We ran PBEsol on HSE06 geometries on an O vacancy paired with a C atom occupying an O lattice site in ordered Hf0.5Zr0.5O2 in Pc, monoclinic (polar orthorhombic phase, Hf and Zr in alternate (001) planes, charge -1, spin 1/2, on the O site with 1 Hf and 2 Zr at a mean 2.11 Å and the O site with 2 Hf and 2 Zr at a mean 2.19 Å, about C1 symmetry, nucleus: O with 2 Zr at 2.06 to 2.13 Å and 1 Hf at 2.14 Å, 2.13 Å from the atom with the most spin) (remark: this charge is never the stable one) and found that its a_iso(¹⁷O) is -5.25 MHz, its uniaxial hyperfine constant b of the oxygen-17 nucleus (A∥ = a + 2b) is -2.55 MHz, its ¹⁷O CQ is 0.92 MHz and its spin density integrated over the atom's Voronoi cell is 0.040 electrons.

When the gas-phase dissociative electron attachment e⁻ + Ni(acac)2 → Ni(acac)⁻ + acac (acac: acetylacetonato) is calculated with ωB97M-V//ωB97X-D3(BJ) (remark: not checked against measurements; a ground state's spin is unsure; spin-contaminated), the thermochemical threshold at 0 K is 3.51 eV.